SnCs2Br4Cl2 (I4/mmm) by DFT (PBEsol) (remark: without LO-TO splitting) => top optical phonon 279 cm-1
AlSc3YN5 (R3m) by r2SCAN meta-GGA (remark: without LO-TO splitting) => top optical phonon 688 cm-1
Mg4S2SeTe (P3m1) by r2SCAN meta-GGA (remark: without LO-TO splitting) => top optical phonon 367 cm-1
Sn2GeSiO8 (Cmm2), -1.5% biaxial strain in the (010) plane by DFT (PBE) (remark: without LO-TO splitting) => top optical phonon 825 cm-1
ZrFe2BaO6 (P4/mmm) by rigid-ion Morse (force field) (remark: without LO-TO splitting) => top optical phonon 881 cm-1
aluminum phosphide (F-43m), on the lattice of AlAs by DFT (PBE) (remark: without LO-TO splitting) => top optical phonon 368 cm-1; vs experimental value: unstrained AlP (zincblende, F-43m): zone-centre TO phonon 54.5 meV
NiPtGeSi (Pm) by MACE-MPA-0 (machine-learned potential) (remark: without LO-TO splitting) => top optical phonon 368 cm-1
Sn3Si4Ge7 (R3m), R3m order with 29% unlike pairs by MACE-MPA-0 (machine-learned potential) (remark: without LO-TO splitting) => top optical phonon 312 cm-1